Calculations on Ti4CuGa (I422) with PBEsol+SOC (remark: doubtful: it includes the strain energy of another functional's geometry) yield a ΔEf of -0.16 eV/atom.
With r2SCAN meta-GGA, we obtain for HfTiSe2Te2 (P3m1, #156) (remark: doubtful: it includes the strain energy of another functional's geometry) a ΔEf of -1.15 eV/atom.
Calculations on K2Li2ZrSe4 (C222) with r2SCAN meta-GGA yield a ΔEf of -1.49 eV/atom.
With r2SCAN+rVV10, we obtain for RuAl2 (Fm-3m, #225) a ΔEf of -0.33 eV/atom.
Calculations on TiMoS2Te2 (P3m1) with DFT-LDA (remark: doubtful: it includes the strain energy of another functional's geometry) yield a ΔEf of -0.79 eV/atom.
Calculations on Zr2VCN (C2, #5) with MACE-MPA-0 (machine-learned potential) yield a ΔEf of -0.89 eV/atom.
With r2SCAN meta-GGA, we obtain for MgSrF2 (R-3m, #166) a ΔEf of -2.43 eV/atom.
With revTPSS, we obtain for TiRhCuAl (F-43m, #216) a ΔEf of -0.61 eV/atom.
Calculations on NbSn2 (I4/mcm, #140) with DFT-LDA (remark: doubtful: it includes the strain energy of another functional's geometry) yield a ΔEf of -0.15 eV/atom.
Calculations on ZnPt2In (Pmm2, #25) with DFT (PBEsol) yield a ΔEf of -0.43 eV/atom.
Calculations on La2YScO6 (P-6m2, #187) with r2SCAN+D3(BJ) yield a ΔEf of -3.47 eV/atom.
Calculations on ZrTiCu2Si4 (P4mm, #99) with HSE06 hybrid DFT yield a ΔEf of -0.49 eV/atom.
Calculations on SrCu2GeP (I4mm, #107) with HSE06 hybrid DFT (remark: doubtful: it includes the strain energy of another functional's geometry) yield a ΔEf of -0.52 eV/atom.
With SOGGA, we obtain for silicon dioxide (I4/m, #87) a ΔEf of -2.75 eV/atom. In experiments on SiO2 (crII), the formation enthalpy is -910.7 kJ/mol (298.15 K, crystalline, low-temperature phase).
Calculations on CaVB4 (P6/mmm, #191) with WC yield a ΔEf of -0.52 eV/atom.
With DFT-LDA, we obtain for Ge6SeS5 (Cm, #8) (remark: doubtful: it includes the strain energy of another functional's geometry) a ΔEf of -0.32 eV/atom.
With vdW-DF-cx, we obtain for Zr2WRh (P4/mmm, #123) a ΔEf of -0.37 eV/atom.
Calculations on NaHg2GaTe4 (I-42m) with DFT (PBEsol) yield a ΔEf of -0.32 eV/atom.
With HSE06 hybrid DFT, we obtain for Si4As7N (R3, #146) a ΔEf of 0.13 eV/atom.
Calculations on Y4CS2 (Cmmm, #65) with optB88-vdW yield a ΔEf of -1.53 eV/atom.
Calculations on TiIrMgAl (F-43m, #216) with r2SCAN meta-GGA yield a ΔEf of -0.73 eV/atom.
Calculations on CdSnS2 (Amm2, #38) with r2SCAN meta-GGA (remark: doubtful: it includes the strain energy of another functional's geometry) yield a ΔEf of -0.45 eV/atom.
With HSE06 hybrid DFT, we obtain for TaTiCN (P-6m2) (remark: doubtful: it includes the strain energy of another functional's geometry) a ΔEf of -0.83 eV/atom.
Calculations on lithium telluride (P4/nmm, #129) with PET-OMAD-S (machine-learned potential) yield a ΔEf of -0.98 eV/atom. Measurements on Li2Te (Fm-3m) find a formation enthalpy of -355.64 kJ/mol, or -1.2287 eV/atom (298.15 K).